| formula | symmetry | system | functional | remark | result |
|---|---|---|---|---|---|
| MoNb2S8W | P-6m2 | +1% axial strain along [11-20] at fixed cross-section | GFN1-xTB (tight binding) | doubtful: it relaxed to a cell whose proportions differ from the given one's by over 8% | density of states N(E) averaged over approximately EF ± 0.4 eV 0.485 states/eV per atom; strain energy per atom 0.821 meV atom⁻¹; uniaxial stress σ (positive in tension) 1.367 GPa |
| AgAs2Sn2 | R-3m | - | DFT (PBEsol) | - | density of states N(E) averaged over approximately EF ± 0.2 eV 0.352 states/eV per atom |
| magnesium silicon nitride | P3m1 | - | SevenNet-l3i5 (machine-learned potential) | - | mean atomic volume 11 A^3/atom |
| MoNaOS | R3m | +1% (0001) biaxial strain | DFT (PBEsol) | - | mean atomic volume 14 A^3/atom |
| Co6NbW | P-6m2 | -2.4% (0001) biaxial strain | r2SCAN+rVV10 | - | theoretical electronic band gap 0.0 eV |
| AlIn3P4 | P-43m | +2% axial strain along [110] at fixed cross-section | DFT (PBEsol) | doubtful | mean clamped-ion dielectric constant 10.52; n_avg (long-wavelength limit, mean over directions) 3.243 |
| C3Si2Ti | P3m1 | - | DFT (r2SCAN) | - | reciprocal of the direction-averaged inverse hole effective mass 0.553 m_0 |
| yttrium oxide | R-3c | -1.6% (11-20) biaxial strain | DFT (PBE) | - | strain energy per atom 5.462 meV atom⁻¹; direction-averaged in-plane stress σip (positive for tension) -3.594 GPa |